- Mo₃TaSi₂Ge₆ in Pm, W on the Mo site (next to 5 Ge and 4 Si), substitution level 1/6: r2SCAN density of states within about 0.4 eV of the Fermi level 0.210 states/eV per atom
- WNbTa₂S₈ in P-6m2: r2SCAN density of states within about 0.4 eV of the Fermi level 0.486 states/eV per atom
- famatinite-type Cu₃AsSe₄, Rh on the Cu site (site 1 of 2), substitution level 1/12: PBEsol density of states within about 0.4 eV of the Fermi level 0.417 states/eV per atom
- Y2V2O7 in Fd-3m: r²SCAN+D3(BJ) density of states within about 0.4 eV of the Fermi level 0.230 states/eV per atom, spin polarisation near the Fermi level 99.96 %, largest spin moment on one atom 0.895 μB
- Ga₃Zn₄Ca₂Si in P-4m2: r2SCAN density of states within about 0.4 eV of the Fermi level 0.286 states/eV per atom
- Fe2Co3Pt3 in Pmmm: PBEsol density of states within about 0.4 eV of the Fermi level 0.978 states/eV per atom, spin polarisation near the Fermi level -32.98 %, largest spin moment on one atom 2.893 μB
- CuPd₈La₃ in Cm, neutral Pd vacancy defect (site 1 of 4), 36-atom simulation cell: PBEsol density of states within about 0.4 eV of the Fermi level 0.460 states/eV per atom
- InMg₅ in Cmmm, neutral antisite Mg on the In sublattice, 36-atom simulation cell: r2SCAN density of states within about 0.4 eV of the Fermi level 0.415 states/eV per atom
- LaPd3RhHg in R3m: BEEF-vdW density of states within about 0.4 eV of the Fermi level 0.818 states/eV per atom, energy of mixing from LaPd4Hg and LaRh4Hg in the F-43m structure 30.42 meV/atom
- InCoIrHf in F-43m: r2SCAN density of states within about 0.4 eV of the Fermi level 0.299 states/eV per atom, spin polarisation near the Fermi level 66.80 %, largest spin moment on one atom 1.329 μB
- Ni₂PdSc₃ in P4/mmm, Co on the Ni site, substitution level 1/8: r²SCAN-L density of states within about 0.4 eV of the Fermi level 0.687 states/eV per atom
- Zr5N5O2 in C2/m, neutral Zr vacancy (next to 5 N and 1 O), 36-atom cell: BLYP (remark: doubtful: the average over energy may be far from the value at the Fermi level itself, and can even change the other way) density of states within about 0.4 eV of the Fermi level 0.093 states/eV per atom
- PbMn2O6 in P-31m: r2SCAN (remark: not the ground state) density of states within about 0.4 eV of the Fermi level 0.058 states/eV per atom, spin polarisation near the Fermi level 87.42 %, largest spin moment on one atom 2.782 μB
- Sc2Pd3Al in P-3m1, In substituting for Al, 1 in 8: HSE12s density of states within about 0.4 eV of the Fermi level 0.437 states/eV per atom
- SnSi₃CGe₃ in R3m: r²SCAN+SOC density of states within about 0.4 eV of the Fermi level 0.033 states/eV per atom
- GaZnCr₄S₈ in I-4m2, neutral Cr vacancy defect, 28-atom simulation cell: HSE06 density of states within about 0.4 eV of the Fermi level 0.082 states/eV per atom, spin polarisation near the Fermi level 98.35 %, net spin moment of the cell 20 μB, largest spin moment on one atom 2.968 μB